formula  symmetry  case  method  result
MnNiCu2  I4/mmm  V substituting for Mn, 1 in 9  PBEsol  density of states N(E) averaged over approximately EF ± 0.4 eV 0.538 states/eV per atom; spin polarization around the Fermi energy -1.81 %; total magnetic moment per cell 32.41 Bohr magnetons; largest local spin magnetic moment μ_spin 3.444 Bohr magnetons
Y2GaTe  R-3m  -  r2SCAN  density of states N(E) averaged over approximately EF ± 0.4 eV 0.437 states/eV per atom